{"compound": "ScInO3", "space_group": "R3c", "method": "GGA-PBE", "mean electronic relative permittivity": 4.806, "long-wavelength refractive index (mean over directions)": 2.192, "birefringence (extraordinary less ordinary index)": -0.069}
{"compound": "Mg4AsCl5", "space_group": "P-62m", "method": "GGA-PBEsol", "mean electronic relative permittivity": 3.497, "long-wavelength refractive index (mean over directions)": 1.870, "birefringence (extraordinary less ordinary index)": 0.087}
{"compound": "Th2O2SeS", "space_group": "P4mm", "method": "r²SCAN", "mean electronic relative permittivity": 7.093, "long-wavelength refractive index (mean over directions)": 2.663}
{"compound": "ordered Sr1.5Ca0.5ZnN2", "space_group": "Amm2", "method": "GGA-PBEsol", "remark": "doubtful", "mean electronic relative permittivity": 6.493, "long-wavelength refractive index (mean over directions)": 2.548}
{"compound": "Mg2Cd2CaZnO6", "space_group": "Cm", "method": "r²SCAN", "mean electronic relative permittivity": 3.771, "long-wavelength refractive index (mean over directions)": 1.942}
{"compound": "MgCdZn2O4", "space_group": "Pm", "method": "GGA-PBE", "remark": "doubtful", "mean electronic relative permittivity": 5.247}
{"compound": "Al3BiO6", "space_group": "R3", "method": "GGA-PBEsol", "mean electronic relative permittivity": 4.814, "long-wavelength refractive index (mean over directions)": 2.194, "birefringence (extraordinary less ordinary index)": 0.005}
{"compound": "Rb2TeBr5Cl", "space_group": "I4mm", "method": "r²SCAN", "mean electronic relative permittivity": 3.661, "long-wavelength refractive index (mean over directions)": 1.913}
{"compound": "InGaS3", "space_group": "R3c", "method": "r²SCAN", "remark": "doubtful", "mean electronic relative permittivity": 8.761, "long-wavelength refractive index (mean over directions)": 2.960}
{"compound": "CsRbS3", "space_group": "Cmc21", "method": "GGA-PBEsol", "mean electronic relative permittivity": 4.095, "long-wavelength refractive index (mean over directions)": 2.024}
{"compound": "Cs5RbO6", "space_group": "Imm2", "method": "GGA-PBEsol", "mean electronic relative permittivity": 3.210, "long-wavelength refractive index (mean over directions)": 1.792}
{"compound": "Na5LiCl4Br2", "space_group": "C2", "method": "GGA-PBEsol", "mean electronic relative permittivity": 2.761, "long-wavelength refractive index (mean over directions)": 1.661}
{"compound": "wolframite indium tantalate", "method": "GGA-PBEsol", "mean electronic relative permittivity": 4.957, "long-wavelength refractive index (mean over directions)": 2.226}
{"compound": "Na3SbSe3S", "space_group": "R3m", "method": "r²SCAN", "mean electronic relative permittivity": 4.966, "long-wavelength refractive index (mean over directions)": 2.229}
{"compound": "α-PbO2-type stannic oxide", "method": "GGA-PBEsol", "remark": "doubtful", "mean electronic relative permittivity": 4.814, "long-wavelength refractive index (mean over directions)": 2.194, "observed": "SnO2 (rutile, P42/mnm): electronic permittivity 4 (directional average), refractive index 2 (approximate)"}
{"compound": "ordered AlSb0.25As0.5P0.25", "space_group": "P-42m", "method": "GGA-PBE", "remark": "doubtful", "mean electronic relative permittivity": 10.17}
{"compound": "ScBN2", "space_group": "Pmc21", "method": "r²SCAN", "mean electronic relative permittivity": 6.693, "long-wavelength refractive index (mean over directions)": 2.587}
{"compound": "ordered Cs0.75Rb0.25F", "space_group": "Pm-3m", "method": "GGA-PBEsol", "mean electronic relative permittivity": 2.357, "long-wavelength refractive index (mean over directions)": 1.535, "birefringence (extraordinary less ordinary index)": 0.000}
{"compound": "LuYO3", "space_group": "Cm", "method": "r²SCAN", "mean electronic relative permittivity": 4.100, "long-wavelength refractive index (mean over directions)": 2.025}
{"compound": "K2H4PN", "space_group": "Pm", "method": "GGA-PBE", "mean electronic relative permittivity": 2.775, "long-wavelength refractive index (mean over directions)": 1.666}
{"compound": "ordered Li0.5K0.5F", "space_group": "I-42d", "method": "GGA-PBE", "mean electronic relative permittivity": 1.954, "long-wavelength refractive index (mean over directions)": 1.398, "birefringence (extraordinary less ordinary index)": -0.007}
{"compound": "HfZr2Si3N8", "space_group": "Pm", "method": "GGA-PBEsol", "mean electronic relative permittivity": 6.323, "long-wavelength refractive index (mean over directions)": 2.514}
{"compound": "ordered LiI0.75Cl0.25", "space_group": "Pm-3m", "method": "GGA-PBE", "mean electronic relative permittivity": 3.803, "long-wavelength refractive index (mean over directions)": 1.950, "birefringence (extraordinary less ordinary index)": 0.000}
{"compound": "CDA (CsH2AsO4)", "space_group": "P21/m", "method": "GGA-PBEsol", "mean electronic relative permittivity": 2.604, "long-wavelength refractive index (mean over directions)": 1.614, "observed": "CsH2AsO4 (I-42d): refractive index 1.5733 (single crystal, at 532.1 nm, in the basal plane, 298 K)"}
{"compound": "ordered AlAs0.25P0.25Sb0.5", "space_group": "Pm", "method": "GGA-PBE", "remark": "doubtful", "mean electronic relative permittivity": 10.80, "long-wavelength refractive index (mean over directions)": 3.286}
{"compound": "ordered GaP0.5Sb0.5", "space_group": "I-42d", "method": "GGA-PBEsol", "remark": "doubtful", "mean electronic relative permittivity": 14.35, "long-wavelength refractive index (mean over directions)": 3.788}
{"compound": "ilmenite-type LiTaO3", "space_group": "R-3", "method": "GGA-PBEsol", "mean electronic relative permittivity": 4.179, "long-wavelength refractive index (mean over directions)": 2.044, "birefringence (extraordinary less ordinary index)": -0.352, "observed": "LiTaO3 (R3c): electronic permittivity 4.5 (single crystal, in the basal plane, 300 K, infrared reflectivity fit), refractive index 2.175 (single crystal, at 589 nm), size of the birefringence 0.002 (at 632.8 nm)"}
{"compound": "InGa3B2P6", "space_group": "C2", "method": "GGA-PBEsol", "remark": "doubtful", "mean electronic relative permittivity": 11.57, "long-wavelength refractive index (mean over directions)": 3.402}
{"compound": "ordered Mg0.5Cd0.25Zn0.25O", "space_group": "P3m1", "method": "DFT-LDA", "remark": "doubtful", "mean electronic relative permittivity": 4.202}
{"compound": "ordered YSc1.5AlIn0.5N4", "space_group": "Pmm2", "method": "r²SCAN", "remark": "doubtful", "mean electronic relative permittivity": 7.995, "long-wavelength refractive index (mean over directions)": 2.828}
{"compound": "Ba2PbZr2TiO9", "space_group": "P3m1", "method": "GGA-PBE", "mean electronic relative permittivity": 5.797, "long-wavelength refractive index (mean over directions)": 2.408, "birefringence (extraordinary less ordinary index)": -0.070}
{"compound": "ordered BeI1.5Br0.5", "space_group": "Cm", "method": "PBE+D3(BJ)", "mean electronic relative permittivity": 3.683, "long-wavelength refractive index (mean over directions)": 1.919}